Simulation summary

compound	space group	case	method	result
Al2Ga3InSb6	C2	neutral antimony on the gallium site (site 1 of 3), 36 atoms per supercell	DFT (r2SCAN)	average outward displacement of the defect's nearest neighbors 0.259 Å; maximum displacement of a host atom from its unrelaxed position 0.417 Å
ZrTi2Te6	P-31m	sheet, 2 layers	hybrid DFT (HSE06)	DOS near E_F (about ±0.2 eV) 0.249 states/eV per atom
ordered Hf0.25Zr0.5Ti0.25S2	P2	-	r²SCAN+D3(BJ)	V/N 21.7 Å³/atom
Sn2ZnBeAs4(100)	I-4	film 14.3 angstroms in thickness	DFT (r2SCAN)	calculated E_g (direct) 1.242 eV